DFT-HSE06 predicts that a Hf atom (bonded to 6 O at 2.03 to 2.58 Å and 1 N at 2.14 Å; bonded to the added N; 0.8 Å into the orthorhombic Hf0.5Zr0.5O2 from the interface) at an O vacancy with added N (charge +1; 0.6 Å into the orthorhombic Hf0.5Zr0.5O2 from the interface) in a stack of orthorhombic Hf0.5Zr0.5O2(100)/amorphous SiO2 stack (remark: one small model of the interface; the alloy is an ordered stand-in; includes a wider rearrangement of the stack) has a ground-state Hf partial charge from intrinsic atomic orbitals of 1.57 e. HSE06 on r²SCAN geometries predicts that the antimony vacancy in the core of the 30° Sb-core Shockley partial in AlSb (aluminum antimonide) in No. 216 (Burgers vector 1/6⟨112⟩, line along ⟨110⟩, glide plane (111), core structure: glide set, with its core atoms paired along the line, one defect per 17.5 Å of line) (remark: the same calculation in r2SCAN missed its lab check in Si; includes the potential of a charged line, which depends on the cell) has a binding energy to the dislocation (positive = attractive) at a Fermi level 0.14 eV above the VBM of 1.16 eV and a binding energy to the dislocation (positive = attractive) at a Fermi level 1.01 eV above the VBM of 1.78 eV. TASK predicts that interstitial F atom in the vicinity of the a-HfO2/a-InGaZn4O7 interface (on the a-InGaZn4O7 side, 0.4 Å from interface 2, bonds to Hf: 2 at charge +1, 1 at charge -1) (remark: one site in one model; shallow levels aren't counted; includes a wider rearrangement of the stack; the defect moves or rebonds away from this site; its depth differs with its charge) has a stable charge state at the VBM of amorphous InGaZn4O7 of 1 e and a thermodynamically stable charge state for EF at the a-InGaZn4O7 CBM of -1 e. r²SCAN with HSE06 band edges predicts that Ru_i in rhombohedral barium titanate (each chemical potential set to the energy per atom of the pure element) (remark: a lower state may be missing; not checked against measurements) has an energy of defect formation with the Fermi level at the gap centre of 4.38 eV and an equilibrium charge state for a mid-gap Fermi level of 3 e. r²SCAN+rVV10 gives the band of the O-H stretch of hydrogen-bonded OH bonded to Al and Hf (one mode per cell) at the reacting site after the step O-H* + HfCl4 → O-HfCl3* + HCl on AlN(10-10), with one OH on each top Al and one H on each top N (0.9 nm² cell) (remark: the product may have lower forms) an ω_harm of 3468 1/cm and an ω_harm (D in place of H) of 2526 1/cm. one-shot HSE06 on r²SCAN+rVV10 orbitals and geometries predicts that a free-standing (-111) film of 6 cation layers cut from monoclinic (P21/c) Hf0.5Zr0.5O2 (Hf and Zr in alternate planes, bare, doped with 2 Nd for Hf and 1 O vacancy per 44 Å² cell, dopants in the middle layers) (remark: not checked against measurements) has an E_sol, Nd from hexagonal Nd2O3, monoclinic HfO2 given off of 0.763 eV per Nd. LAK on r²SCAN geometries gives an O atom (bonded to 1 In, 1 Ga and 1 Zn; 3.89 Å from the defect) at an O vacancy with one H 2.3 Å away (charge -1; as H on metal; the missing O was bonded to 2 In and 2 Zn; the metals nearest to the vacant site are Zn at 1.6 Å, In at 1.8 Å, Zn at 1.9 Å, In at 2.3 Å and Ga at 3.4 Å) in a-InGaZnO4 (cooling rate 270 K/ps) (remark: such values missed their lab check; a learned potential made the glass; it may ionize in a larger cell; metals trap two of the electrons, and in HSE06 such forms are almost never as stable as charge +1; the sign means little, as η is near 1) a C_Q(¹⁷O) of -4.67 MHz. DFT-PBEsol predicts that the band of the bend of OH bonded to Si (the higher in wavenumber of 2 such; one mode per cell) at the reacting site after the step O-H* + SiMe3(OEt) → O-SiMe2(OEt)* + CH4 on amorphous SiO2 surface carrying 4.1 × 10¹⁴ OH/cm² (1.5 nm² supercell) (remark: such values missed their lab check in r2SCAN+rVV10; one small patch, and a learned potential made the glass; the product may have lower forms) has an ω_harm of 1256 1/cm. LAK on r²SCAN geometries gives an O atom (bonded to 4 Zn; 3.94 Å from the defect) at an O vacancy holding one H (charge +1; as H on metal; the missing O was bonded to 1 Ga and 3 Zn; nearest metals Zn at 1.9 Å, Ga at 2.0 Å, Zn at 2.0 Å, Zn at 2.4 Å and Zn at 3.1 Å) in amorphous gallium zinc oxide with an atomic Ga:Zn ratio of 1:5 (remark: such values missed their lab check; a learned potential made the glass) a C_Q(¹⁷O) of 2.13 MHz. B3LYP-D4/C-PCM with no outer waters predicts that aqueous [Ca(C2H5O7P2)(H2O)6]⁻ (distorted capped trigonal prismatic, singlet, ligand bound by 1 phosphoryl O, protonated at alcohol O and phosphoryl O; ligand, in any protonation state: 1-hydroxyethane-1,1-diphosphonate) has a maximum harmonic frequency ω_max of 3854 1/cm. r²SCAN+rVV10 gives the short-circuited Pt/o-Hf0.5Zr0.5O2/Pt heterostructure (polar Pca2_1 phase, all layers (111)-oriented) (6 cation planes thick, ordered alloy, fcc Pt strained to fit the film, abrupt single-domain model, polarization counted from cubic fluorite, with 1 O added for each outermost cation at its top interface, polarized away from the top interface) (remark: not checked against measurements; an electrode reconstructed; an energy is sensitive to the k-mesh; an electrode reconstructed in the reference capacitor; includes any change in the interface's reconstruction) an excess-oxygen formation energy at the initially stoichiometric interface (uncorrected, chemical potential set by O2 at 0 K) of -0.65 eV per O added. B3LYP-D4/C-PCM with no outer waters predicts that the aqueous species La(C6H6O7)(H2O)7⁺ (capped square antiprismatic, singlet, ligand bound by 2 carboxyl O, protonated at alcohol O and carboxyl O; ligand, in any protonation state: citrate) has a minimum La–O_carboxyl bond distance of 2.525 Å, a longest La–O(carboxyl) bond length of 2.578 Å, a shortest lanthanum–water bond length of 2.654 Å and a longest La–water bond distance of 2.796 Å. HSE06 ΔSCF on r²SCAN+rVV10 geometries predicts that an N atom (bonded to 3 Si, and to Ti of the surface) of intact adsorbed trisilylamine on TiO2(001) (anatase, hydroxylated, terminal OH at 4.7 nm⁻²) (adsorbate coverage of 0.78 per nm²) (remark: not checked against measurements; the real surface's full reconstruction is left out) has a N 1s core-level shift with respect to N bound to 3 Si atoms in gaseous SiH3(NSi2H6) of -0.63 eV. PW6B95-D3(BJ)//ωB97X-D3(BJ) predicts that the gas-phase oxidative addition WCp2 + Cl2 → WCp2Cl2 (remark: the same calculation in ωB97M-V missed its lab check on transition metals' reaction enthalpies; strong spin-orbit coupling is left out) has an enthalpy of reaction at 298 K of -455.2 kJ mol⁻¹. DFT-r2SCAN gives the Mn_Mo + O_i defect complex in Mo (molybdenum) in No. 229 (108-site supercell, pair separation 3.90 Å, 1 common host neighbor, O coordinated by 6 Mo) a closest O-Mo contact of 1.94 Å. PBE0-D3(BJ) on r²SCAN+rVV10 geometries predicts that the reaction Ta-N + HCl → Ta-Cl + H-N of one molecule with one Ta-N bond in glassy Ta3N5 (for cleavage of one 1.92 Å bond selected for a low transition-state energy, where the attacked Ta has 5 N neighbors and the departing N has 3 Ta neighbors, with angles of 104° and 141° to the bond at that N) (remark: a learned potential made the glass) has a calculated HOMO–LUMO gap at Γ of the initial molecule-free cell of 2.97 eV.